Computed values

r²SCAN+rVV10 gives α-Al$_2$O$_3$(1$\bar{1}$02) (initially bare) at a coverage of 4.1 HF/nm² (1.22 nm² cell) (remark: from a provisional projection) an average Al-O back-bond ICOHP before surface modification (bonds that stay intact, surface Al that receives 1 added F) of -5.00 eV and a ⟨ICOHP⟩ of intact Al–O backbonds, after modification, surface Al with 1 added F of -4.16 eV.